Calculated properties

When orthorhombic In2Au5Ba (space group Immm, No. 71) is calculated with DFT (r2SCAN), the states at Fermi level with spin-orbit coupling is 0.36 per eV per atom. We ran DFT (r2SCAN) on orthorhombic Sn7NiY3 (space group Amm2, No. 38) and found that its states at Fermi level with spin-orbit coupling is 0.39 per eV per atom.